First-principles data

bixbyite In2O3 (Ia-3), S on O's site, charge +3, spin 1/2, about C1 symmetry, nucleus: In with 5 O at 2.07 to 2.20 Å and 1 S at 2.61 Å, 2.61 Å from the atom with the most spin | r2SCAN on HSE06 geometries (remark: this charge is never the stable one) | quadrupole coupling eQVzz/h of ¹¹⁵In: 148 MHz | net spin on the atom (in its Voronoi cell): -0.004 electrons